## rhombohedral Sc$_{5}$C(11$\bar{2}$0) surface (space group R$\bar{3}$m), thickness t = 8.1 Å
HSE06 results
work function: 3.12 eV

## Au$_{4}$InGa$_{2}$, (10$\bar{1}$1) surface slab, about 11 Å thick, orientation given in the ordered crystal's axes, with tin in place of the outermost gallium
GGA-PBEsol results
work function: 4.53 eV

## Sr2SI2 (space group C2/m)
PET-OMAD-S+D3(BJ) (machine-learned potential) results
modulus of rigidity (Hill average): 13.00 GPa
aggregate Young's modulus Y (VRH): 33.11 GPa
ν$_{VRH}$: 0.273

## NaCa2AgBr6 (space group R3), Mg substituting for Ca (site 1 of 2), 1 in 6
GGA-PBEsol results
substitution energy E$_{sub}$: 1.78 eV